Relaxed structures from a DFT study of the aqueous cleavage of the Si-N bond of Si(NH2)3-N(SiH3)2 (a cluster model of silicon nitride) by water (helped by acetic acid); 3 further explicit waters

They can include metastable forms and fragments. Learned potentials proposed many of the starting structures.

The reactants' complex (2 C, 24 H, 4 N, 6 O and 3 Si atoms, singlet), relaxed in B3LYP-D4 in a continuum of water:
39
pbc="F F F"
N 1.096 0.29 -0.928
Si 1.683 -0.086 0.744
N 3.06 0.89 0.883
N 1.995 -1.764 0.801
N 0.412 0.32 1.826
Si -1.016 -0.658 2.102
Si 0.58 1.776 2.787
O 0.634 3.132 -1.086
C -3.867 -0.782 -1.11
C -2.396 -1.082 -1.325
O -1.584 -0.109 -1.208
O -2.035 -2.261 -1.583
O -1.915 2.402 -0.387
O 0.556 -3.053 -1.411
O 2.161 -1.475 -2.972
H 1.09 1.319 -1.099
H 1.653 -0.171 -1.675
H 3.13 1.816 0.465
H 3.75 0.75 1.617
H 2.873 -2.099 0.404
H 1.034 3.545 -0.306
H -0.964 -1.845 1.225
H -2.254 0.113 1.849
H -1.047 -1.108 3.518
H 1.689 1.671 3.766
H -0.696 1.934 3.528
H 0.803 2.971 1.94
H 0.095 -0.012 -1.072
H -0.306 2.957 -0.824
H -4.503 -1.632 -1.391
H -4.023 -0.553 -0.043
H -4.16 0.112 -1.681
H -0.375 -2.71 -1.468
H -2.621 2.837 -0.887
H -1.912 1.455 -0.7
H 1.793 -2.272 1.661
H 0.924 -2.675 -0.582
H 3.065 -1.812 -2.89
H 1.596 -2.133 -2.49

The products' complex (2 C, 24 H, 4 N, 6 O and 3 Si atoms, singlet), relaxed in B3LYP-D4 in a continuum of water:
39
pbc="F F F"
N -2.512 0.335 1.579
Si -2.417 -0.152 -0.319
N -4.092 0.169 -0.484
N -2.342 -0.631 -2.229
N 2.39 0.309 -1.127
Si 3.947 1.006 -1.424
Si 1.941 -1.361 -1.263
O -1.827 -1.669 0.008
C 2.435 0.659 2.49
C 0.988 0.841 2.078
O 0.743 1.497 1.021
O 0.086 0.297 2.784
O -1.288 1.036 -0.615
O -0.601 -2.315 2.377
O 0.264 1.62 -2.823
H -3.102 -0.303 2.122
H -1.577 0.348 2.041
H -4.612 0.066 -1.349
H -4.687 0.486 0.276
H -1.39 -0.904 -2.489
H -1.465 -1.889 0.899
H 4.928 0.766 -0.33
H 4.501 0.42 -2.669
H 3.798 2.474 -1.582
H 0.729 -1.54 -2.102
H 3.067 -2.087 -1.903
H 1.662 -1.956 0.068
H -2.905 1.272 1.704
H -1.182 -2.579 3.106
H 2.789 -0.295 2.062
H 3.07 1.463 2.095
H 2.532 0.594 3.582
H 1.842 0.82 -0.415
H -0.601 1.232 0.083
H -0.268 -1.421 2.627
H -2.605 0.142 -2.848
H -2.948 -1.423 -2.465
H 1.088 1.231 -2.47
H -0.377 1.442 -2.096

An intermediate (2 C, 24 H, 4 N, 6 O and 3 Si atoms, singlet), relaxed in B3LYP-D4 in a continuum of water:
39
pbc="F F F"
N -1.7 1.479 0.946
Si -0.952 0.142 -0.298
N 0.011 -1.059 -1.538
N -0.851 1.381 -1.5
N -2.385 -0.87 -0.248
Si -2.47 -2.113 0.962
Si -3.637 -0.574 -1.412
O 1.869 2.253 -0.917
C 4.592 -1.672 -0.333
C 3.18 -1.117 -0.334
O 2.849 -0.33 -1.272
O 2.385 -1.48 0.585
O 0.142 -0.212 0.891
O 0.852 0.995 3.219
O 0.789 3.237 1.505
H -2.559 1.922 0.608
H -1.928 1.057 1.85
H 0.031 -2.021 -1.188
H -0.406 -1.105 -2.472
H -1.379 2.247 -1.418
H 2.292 1.366 -0.964
H -3.743 -2.855 0.803
H -1.34 -3.07 0.833
H -2.419 -1.542 2.333
H -3.134 -0.734 -2.801
H -4.744 -1.534 -1.192
H -4.171 0.808 -1.291
H -1.017 2.229 1.137
H 0.525 0.498 2.428
H 4.828 -2.187 0.608
H 4.688 -2.388 -1.166
H 5.316 -0.864 -0.512
H 0.115 0.98 3.848
H 0.989 -0.733 0.705
H 1.002 -0.769 -1.645
H -0.704 1.156 -2.481
H 0.943 2.063 -1.194
H 1.26 2.876 0.721
H 0.881 2.54 2.191

An intermediate (2 C, 24 H, 4 N, 6 O and 3 Si atoms, singlet), relaxed in B3LYP-D4 in a continuum of water:
39
pbc="F F F"
N 1.29 -0.304 -1.305
Si 0.561 0.817 -0.183
N -0.11 0.448 1.384
N 2.38 0.817 0.773
N 0.78 2.535 -0.584
Si 1.663 2.94 -2.013
Si 0.047 3.707 0.455
O 2.929 -1.894 1.94
C -4.385 -2.693 -0.023
C -3.184 -1.978 -0.575
O -2.443 -2.463 -1.431
O -2.988 -0.786 -0.052
O -1.045 0.614 -0.898
O 0.278 -2.935 -0.838
O 0.219 -2.347 1.86
H 0.848 -0.396 -2.218
H 2.3 -0.369 -1.408
H -1.112 0.578 1.505
H 0.377 0.725 2.232
H 3.143 1.079 0.144
H 3.236 -1.897 2.858
H 1.738 4.415 -2.148
H 3.051 2.404 -1.97
H 1.026 2.391 -3.24
H -1.412 3.472 0.618
H 0.242 5.063 -0.114
H 0.644 3.686 1.818
H 1.966 -2.125 1.99
H -0.65 -2.788 -1.111
H -5.273 -2.047 -0.097
H -4.553 -3.636 -0.556
H -4.216 -2.897 1.047
H 0.702 -2.048 -0.972
H -1.134 0.885 -1.822
H -2.172 -0.289 -0.447
H 2.401 1.501 1.534
H 2.63 -0.098 1.186
H 0.038 -1.382 1.72
H 0.19 -2.706 0.941

An intermediate (2 C, 24 H, 4 N, 6 O and 3 Si atoms, singlet), relaxed in B3LYP-D4 in a continuum of water:
39
pbc="F F F"
N -0.396 1.912 2.085
Si -0.184 0.091 1.386
N -0.886 -0.526 2.819
N 1.513 0.393 1.131
N -0.004 -1.829 0.664
Si -1.578 -2.467 0.06
Si 0.903 -2.988 1.687
O 0.012 4.02 -0.063
C 1.233 -0.827 -4.065
C 0.768 -0.765 -2.623
O -0.045 0.167 -2.314
O 1.218 -1.605 -1.796
O -1.137 0.454 0.066
O 1.688 2.098 -1.149
O -2.482 2.773 -0.463
H -0.109 2.636 1.405
H 0.128 2.087 2.948
H -1.187 -1.482 2.969
H -1.211 0.073 3.573
H 2.137 -0.372 0.887
H -0.884 3.695 -0.302
H -2.668 -2.048 0.96
H -1.477 -3.948 0.087
H -1.794 -2.014 -1.324
H 2.026 -2.289 2.344
H 1.41 -4.077 0.824
H -0.04 -3.532 2.689
H -1.378 2.112 2.301
H 0.627 3.395 -0.516
H 1.796 -1.747 -4.272
H 0.371 -0.751 -4.744
H 1.882 0.042 -4.262
H 1.695 1.518 -0.343
H 1.095 1.604 -1.749
H -0.713 0.308 -0.837
H 1.986 0.981 1.816
H 0.549 -1.692 -0.233
H -2.063 1.897 -0.272
H -2.805 2.704 -1.374

An intermediate (2 C, 24 H, 4 N, 6 O and 3 Si atoms, singlet), relaxed in B3LYP-D4 in a continuum of water:
39
pbc="F F F"
N 0.979 -0.605 -0.711
Si 0.773 0.296 0.753
N -0.091 -0.222 2.16
N 2.393 -0.63 1.476
N 1.547 1.875 0.81
Si 1.222 2.896 2.176
Si 2.615 2.335 -0.478
O 0.126 -3.363 -0.28
C -3.162 -2.351 -2.233
C -2.565 -1.009 -1.865
O -2.062 -0.287 -2.765
O -2.582 -0.69 -0.627
O -0.846 0.997 0.123
O -1.018 2.132 -2.232
O -1.913 -2.402 1.414
H 0.423 -0.359 -1.527
H 1.9 -0.928 -0.999
H -0.928 0.292 2.426
H 0.4 -0.546 2.99
H 2.252 -1.638 1.604
H -0.626 -3.216 0.334
H -0.235 3.1 2.372
H 1.761 2.315 3.435
H 1.861 4.216 1.958
H 3.659 1.298 -0.693
H 3.28 3.612 -0.126
H 1.903 2.514 -1.769
H 0.424 -2.442 -0.462
H -0.168 2.195 -2.693
H -4.08 -2.538 -1.658
H -3.365 -2.422 -3.31
H -2.435 -3.134 -1.958
H -1.402 1.249 -2.497
H -1.577 0.312 -0.153
H -0.781 1.584 -0.688
H 3.213 -0.529 0.87
H 2.669 -0.253 2.388
H -2.311 -1.893 0.668
H -1.254 -1.76 1.766
